DFT results

NaZnHP2O7 in P-1 by DFT (r2SCAN) → dE_g/dP 66.6 meV/GPa, theoretical V(dE_g/dV) -4.27 eV, theoretical hydrostatic deformation potential of the lowest direct gap (dE/d ln V) -4.57 eV, K 64.1 GPa
GdNiSb in F-43m by DFT (r2SCAN) → dE_g/dP 5.5 meV/GPa, theoretical V(dE_g/dV) -0.53 eV, theoretical hydrostatic deformation potential of the lowest direct gap (dE/d ln V) -0.38 eV, log-log slope of magnetic moment versus volume 0.06, K 95.3 GPa
ordered Cd0.5Zn0.5S in Pmn21 by DFT (r2SCAN) → dE_g/dP 43.4 meV/GPa, theoretical V(dE_g/dV) -2.93 eV, theoretical hydrostatic deformation potential of the lowest direct gap (dE/d ln V) -2.93 eV, K 67.6 GPa; vs experimental value: Cd0.5Zn0.5S (alloy): pressure slope of the gap = 53 meV/GPa
pyrochlore La2Ti2O7 in Fd-3m by DFT (r2SCAN) → dE_g/dP 14.6 meV/GPa, theoretical V(dE_g/dV) -2.77 eV, theoretical hydrostatic deformation potential of the lowest direct gap (dE/d ln V) -2.77 eV, K 189 GPa
ordered Hg0.5Zn0.5Se0.5S0.5 in R3m by r2SCAN+rVV10 → dE_g/dP 36.5 meV/GPa, theoretical V(dE_g/dV) -2.36 eV, theoretical hydrostatic deformation potential of the lowest direct gap (dE/d ln V) -2.36 eV, K 64.5 GPa
K6Si2O7 in P21/c by DFT (r2SCAN) → dE_g/dP 124 meV/GPa, theoretical V(dE_g/dV) -5.64 eV, theoretical hydrostatic deformation potential of the lowest direct gap (dE/d ln V) -5.64 eV, K 45.5 GPa
C12H10BrCuN6 in P-1 by r2SCAN+rVV10 → dE_g/dP -76.1 meV/GPa, theoretical V(dE_g/dV) 0.99 eV, theoretical hydrostatic deformation potential of the lowest direct gap (dE/d ln V) 0.90 eV, K 13.0 GPa
pyroxene-type BiGaO3 by DFT (r2SCAN) → dE_g/dP -1.3 meV/GPa, theoretical V(dE_g/dV) 0.11 eV, theoretical hydrostatic deformation potential of the lowest direct gap (dE/d ln V) -0.55 eV, K 88.8 GPa
spinel Li2NiMn3O8 by r2SCAN+U → dE_g/dP 5.2 meV/GPa, theoretical V(dE_g/dV) -0.72 eV, theoretical hydrostatic deformation potential of the lowest direct gap (dE/d ln V) -0.89 eV, log-log slope of magnetic moment versus volume 0.43, K 138 GPa
C11H19NO4 in P1 by r2SCAN+rVV10 → dE_g/dP -21.9 meV/GPa, theoretical V(dE_g/dV) 0.25 eV, theoretical hydrostatic deformation potential of the lowest direct gap (dE/d ln V) 0.48 eV, K 11.3 GPa
CaSn2Se3 in Immm by r2SCAN+rVV10 → dE_g/dP -52.8 meV/GPa, theoretical V(dE_g/dV) 2.90 eV, theoretical hydrostatic deformation potential of the lowest direct gap (dE/d ln V) 2.59 eV, K 55.0 GPa
NaCaB5O9 in P21/c by DFT (r2SCAN) → dE_g/dP 92.2 meV/GPa, theoretical V(dE_g/dV) -5.08 eV, theoretical hydrostatic deformation potential of the lowest direct gap (dE/d ln V) -5.08 eV, K 55.1 GPa